We ran r²SCAN on the C-vacancy pair (C_{S}–Vac_{S}) in tungstenite (WS2) (space group P63/mmc, #194) (2H polytype, experimental lattice constants, charge state 0) (remark: such values missed their lab check, which had only other elements) and found that its initial-state W 4f core-level binding-energy shift relative to the perfect crystal, averaged over 3 atoms 1.9 Å from the defect center is -0.11 eV, its initial-state S 2p core-level binding-energy shift relative to the perfect crystal, averaged over 6 atoms 3.3 Å from the defect center is 0.00 eV and its initial-state S 2p core-level binding-energy shift relative to the perfect crystal, averaged over 6 atoms 3.7 Å from the defect center is 0.08 eV.